compound	symmetry	system	functional	remark	result
potassium hexafluoroarsenate	#148	-	r2SCAN meta-GGA	-	strongest Raman line 671 cm-1; strongest Raman line percent of area 67; strongest Raman line efficiency 56 ×10⁻⁹ per cm per sr; total Raman efficiency 83 ×10⁻⁹ per cm per sr; mean electronic permittivity 1.97
BaAl2Se4	#66	-	r2SCAN and r2SCAN+rVV10	-	electronic permittivity 4.78; ionic permittivity 3.26; refractive index 2.19; birefringence 0.121; reflectance below the gap 0.139; electronic polarisability 26.6 Å³ per formula unit
SrCaSe2	#166	at 300 K	r2SCAN+rVV10	-	frequency below which heat is carried (50%) 77 cm-1; frequency below which heat is carried (90%) 131 cm-1
AgAlSiTe4	I-4	electrons	r2SCAN + spin-orbit coupling	-	Seebeck coefficient at 600 K (doping 1e+18 per cm³) -496 μV/K; Seebeck coefficient at 600 K (doping 1e+19 per cm³) -300 μV/K; Seebeck coefficient at 600 K (doping 1e+20 per cm³) -129 μV/K; Seebeck coefficient at 600 K (doping 1e+21 per cm³) -58 μV/K
CaCrB3O7	#67	at 300 K	r2SCAN+U	-	lattice thermal conductivity 10 W/(m K); isotopically pure lattice thermal conductivity 10 W/(m K); lattice thermal conductivity in 100 nm grains 7.0 W/(m K); lattice thermal diffusivity 3.9 mm²/s; isochoric heat capacity 2.66 MJ/(m³ K); heat capacity weighted anharmonic linewidth percent of frequency 1.3
CaAgF4	#140	at 300 K	r2SCAN meta-GGA	-	median free path (heat carriers) 29 nm; median speed (heat carriers) 2.6 km/s; median lifetime (heat carriers) 9.1 ps
NiP2O7	P21	at 300 K	r2SCAN+U	-	lattice thermal conductivity 4.7 W/(m K); isotopically pure lattice thermal conductivity 4.7 W/(m K); lattice thermal conductivity in 100 nm grains 3.6 W/(m K); lattice thermal diffusivity 2.1 mm²/s; isochoric heat capacity 2.26 MJ/(m³ K); heat capacity weighted anharmonic linewidth percent of frequency 1.5
Ba2LaBiO6	R-3	-	r2SCAN meta-GGA	-	electronic permittivity 4.45; ionic permittivity 22.0; refractive index 2.11; birefringence 0.034; reflectance below the gap 0.127; electronic polarisability 21.8 Å³ per formula unit
LaBiO3	#161	-	r2SCAN meta-GGA	signs depend on the cell's orientation	ions' part of the Pockels coefficient (r33) -8.64 pm/V; ions' part of the Pockels coefficient (r13) -6.23 pm/V; ions' part of the Pockels coefficient (r51) -6.19 pm/V; ions' part of the Pockels coefficient (r22) -3.49 pm/V
CaCrO(PO4)	#15	at 600 K	r2SCAN+U	-	frequency below which heat is carried (50%) 138 cm-1; frequency below which heat is carried (90%) 714 cm-1
AgAlTeSe	I212121	-	r2SCAN + spin-orbit coupling	-	undoped Seebeck coefficient with scattering by density of states (900 K) -824 μV/K
La2CuN2F2	#139	at 300 K	r2SCAN meta-GGA	-	frequency below which heat is carried in 100 nm grains (50%) 95 cm-1; frequency below which heat is carried in 100 nm grains (90%) 257 cm-1
tetragonal zircon BVO	-	-	r2SCAN meta-GGA	-	mean phonon frequency (Bi) 83 cm-1; mean phonon frequency (V) 414 cm-1; mean phonon frequency (O) 388 cm-1
C4H6ClLiN2	#29	hole-type charge carriers	HSE06 + spin-orbit coupling	-	Seebeck coefficient at 300 K (doping 1e+18 per cm³) 712 μV/K; Seebeck coefficient at 300 K (doping 1e+19 per cm³) 513 μV/K; Seebeck coefficient at 300 K (doping 1e+20 per cm³) 314 μV/K; Seebeck coefficient at 300 K (doping 1e+21 per cm³) 107 μV/K
Ca3AlAs3	#62	-	r2SCAN + spin-orbit coupling	The undoped crystal's own electrons and holes change the coefficient by 10 μV/K or more up to 10¹⁸ per cm³ at 900 K, and the second set's often at heavier doping and lower temperature too. Those values hang on the gap, and on giving electrons and holes the same relaxation time. r2SCAN usually makes a gap too narrow. HSE06 gives these bands a gap of 1.26 eV	undoped carriers of each sign (600 K) 2.1e+15 per cm³; undoped carriers of each sign (900 K) 1.2e+17 per cm³
Nd4FeOS6	P63mc	-	r2SCAN and HSE06	-	strongest infrared line 177 cm-1; strongest infrared line's intensity 1569 km/mol; total infrared intensity 7465 km/mol; highest polar longitudinal frequency 451 cm-1